Calculated properties

Crystal & Symmetry & Method & Constant-volume specific heat capacity at 298 K [J/g·K] \\
\hline
BaAg$_2$SiSe$_3$S & P1 & r²SCAN+rVV10 & 0.286 \\